Calculated properties

Pb2Fe2OS2F2 (I4/mmm), at the lattice parameters of Ba2Fe2OS2F2; PBEsol+DMFT; largest lasting moment of a d shell in the paramagnet: 3.806 μB; largest instantaneous moment of a d shell: 3.834 μB
Ir3Ni2 (C2/m); PBEsol+DMFT; largest lasting moment of a d shell in the paramagnet: 0.124 μB; largest instantaneous moment of a d shell: 1.055 μB; mass enhancement of the quasiparticles: 1.248
Ta3Mo (P4/nmm); PBEsol+DMFT; largest lasting moment of a d shell in the paramagnet: 0.109 μB; largest instantaneous moment of a d shell: 1.716 μB; mass enhancement of the quasiparticles: 1.029
TaAlRu4 (F-43m); PBEsol+DMFT; largest lasting moment of a d shell in the paramagnet: 0.158 μB; largest instantaneous moment of a d shell: 1.556 μB; mass enhancement of the quasiparticles: 1.198
CaTiN2 (P4/nmm), at the lattice parameters of CaHfN2; PBEsol+DMFT; largest lasting moment of a d shell in the paramagnet: 0.031 μB; largest instantaneous moment of a d shell: 1.369 μB
VFe3 (Pm-3m), uniaxial ε_[111] = +1%, ε_⊥ = 0; PBEsol+DMFT; largest lasting moment of a d shell in the paramagnet: 0.996 μB; largest instantaneous moment of a d shell: 2.057 μB; mass enhancement of the quasiparticles: 2.416
nickel trialuminide (NiAl3) (C2/m); PBEsol+DMFT; largest lasting moment of a d shell in the paramagnet: 0.056 μB; largest instantaneous moment of a d shell: 0.968 μB; mass enhancement of the quasiparticles: 1.112
CrIr3 (Pm-3m); PBEsol+DMFT; largest lasting moment of a d shell in the paramagnet: 1.074 μB; largest instantaneous moment of a d shell: 2.302 μB; mass enhancement of the quasiparticles: 1.767
Ti3C2 (R-3c); PBEsol+DMFT; largest lasting moment of a d shell in the paramagnet: 0.107 μB; largest instantaneous moment of a d shell: 1.555 μB; mass enhancement of the quasiparticles: 1.130
TaRu5Si4 (P4/mmm), +1.5% biaxial strain in the (110) plane, other dimensions held; PBEsol+DMFT; largest lasting moment of a d shell in the paramagnet: 0.073 μB; largest instantaneous moment of a d shell: 1.448 μB; mass enhancement of the quasiparticles: 1.068
NiTa (P4/nmm); PBEsol+DMFT; largest lasting moment of a d shell in the paramagnet: 0.022 μB; largest instantaneous moment of a d shell: 1.041 μB; mass enhancement of the quasiparticles: 1.107
NiFe5 (P2/m); PBEsol+DMFT; largest lasting moment of a d shell in the paramagnet: 1.878 μB; largest instantaneous moment of a d shell: 2.422 μB
RuGa2 (P4/mmm); PBEsol+DMFT; largest lasting moment of a d shell in the paramagnet: 0.046 μB; largest instantaneous moment of a d shell: 1.432 μB; mass enhancement of the quasiparticles: 1.095
ReMn2Ga (Fm-3m); PBEsol+DMFT; largest lasting moment of a d shell in the paramagnet: 0.283 μB; largest instantaneous moment of a d shell: 1.968 μB; mass enhancement of the quasiparticles: 1.394
Nb2Ta2CN3 (Pm); PBEsol+DMFT; largest lasting moment of a d shell in the paramagnet: 0.085 μB; largest instantaneous moment of a d shell: 1.605 μB; mass enhancement of the quasiparticles: 1.043
Hf2Ni2GaSb (I-42d); PBEsol+DMFT; largest lasting moment of a d shell in the paramagnet: 0.025 μB; largest instantaneous moment of a d shell: 1.006 μB
Co4N (Pm-3m), +1.5% biaxial strain in the (111) plane; PBEsol+DMFT; largest lasting moment of a d shell in the paramagnet: 1.734 μB; largest instantaneous moment of a d shell: 1.925 μB
nickel metavanadate (NiV2O6) (C2/m); PBEsol+DMFT; largest lasting moment of a d shell in the paramagnet: 1.769 μB; largest instantaneous moment of a d shell: 1.844 μB
NaRhSe2 (R3m), on the lattice of AgRhSe2; PBEsol+DMFT; largest lasting moment of a d shell in the paramagnet: 0.018 μB; largest instantaneous moment of a d shell: 1.157 μB
Co4Ti3Al (Im-3m), at the lattice parameters of Co4Ti3Fe; PBEsol+DMFT; largest lasting moment of a d shell in the paramagnet: 0.391 μB; largest instantaneous moment of a d shell: 1.608 μB; mass enhancement of the quasiparticles: 1.612
V6AlSb (Pm-3); PBEsol+DMFT; largest lasting moment of a d shell in the paramagnet: 0.358 μB; largest instantaneous moment of a d shell: 1.932 μB; mass enhancement of the quasiparticles: 1.373
LaRu2Zn3 (P6/mmm); PBEsol+DMFT; largest lasting moment of a d shell in the paramagnet: 0.200 μB; largest instantaneous moment of a d shell: 1.459 μB; mass enhancement of the quasiparticles: 1.205
VWIrNi (Pmmm); PBEsol+DMFT; largest lasting moment of a d shell in the paramagnet: 0.145 μB; largest instantaneous moment of a d shell: 1.812 μB; mass enhancement of the quasiparticles: 1.161
Sc2CoRu2Ir (C2/m); PBEsol+DMFT; largest lasting moment of a d shell in the paramagnet: 0.429 μB; largest instantaneous moment of a d shell: 1.536 μB; mass enhancement of the quasiparticles: 1.336